Calculated properties

We ran r²SCAN+rVV10 on the reaction O-H* + WF6 → O-WF5* + HF (first ligand exchange) on hydroxylated rutile SnO2(110) with 4.7 on-top OH and 4.7 bridging OH per square nanometre (slab model with a 1.29 nm² lateral cell) (remark: sensitive to the slab's thickness) and found that its W-O bond length of the newly formed bond in the product is 1.78 Å.